With DFT-PBEsol, we obtain for selenium on the antimony site (SeSb) (site 2 of 2) in Ga3AsSb2 (space group P3m1) (substituted fraction x = 1/8) a unit-cell edge length a of 4.216 Å, a length of lattice vector c of 10.32 Å, an average distance from the dopant site to its 4 nearest neighbors of 2.590 Å and a lattice volume change on a per-atom basis of -0.436 %.